DFT results

- amorphous In-Zn-O with In:Zn = 2:1, H atom (of a hydroxyl; nearest O at 0.978 and 2.09 Å; its O has In at 2.19 Å (which has 5 O), In at 2.28 Å (6 O), In at 2.32 Å (5 O)) at interstitial H (charge -1; as a hydroxyl; nearest metals In at 2.4 Å, In at 2.7 Å, In at 2.7 Å, In at 3.3 Å and In at 3.4 Å): r2SCAN (remark: such values missed their lab check, which had only other elements; a learned potential made the glass; it may ionize in a larger cell; metals trap two of the electrons, and in HSE06 such forms are almost never as stable as charge +1) C_Q(²H) 0.263 MHz, electric field gradient asymmetry parameter 0.04